AuCuSn2 (space group P-3m1) was studied in PBEsol, where its lowest zone-centre optic mode frequency (negative when imaginary) equals 83.85 cm⁻¹. Within PET-OMAD-S (machine-learned potential), Cd2SSe (space group P3m1) (+0.75% uniaxial strain along [0001]) is found to have a lowest zone-centre optic mode frequency (negative when imaginary) of 37.07 cm⁻¹. Within SevenNet-l3i5 (machine-learned potential), cubic RuSi (space group P213, No. 198) (on the lattice of CoSi) is found to have a lowest zone-centre optic mode frequency (negative when imaginary) of 173.6 cm⁻¹. orthorhombic ordered Ta0.5Nb0.5N (space group Imm2, No. 44) was studied in MACE-MPA-0 (machine-learned potential), where its lowest zone-centre optic mode frequency (negative when imaginary) equals 130.3 cm⁻¹. Within LDA+U, ferroselite (FeSe2) is found to have a lowest zone-centre optic mode frequency (negative when imaginary) of 145.3 cm⁻¹. Within WC, B2 TiZn (space group Pm-3m, No. 221) (-0.8% biaxial strain in the (001) plane) is found to have a lowest zone-centre optic mode frequency (negative when imaginary) of 234.6 cm⁻¹. monoclinic MgPt3N3F3 (space group Pm, No. 6) was studied in PET-MAD-S 1.6 (machine-learned potential), where its lowest zone-centre optic mode frequency (negative when imaginary) equals 53.10 cm⁻¹. Within r2SCAN, orthorhombic MoAl (space group Cmmm, No. 65) is found to have a lowest zone-centre optic mode frequency (negative when imaginary) of 93.06 cm⁻¹.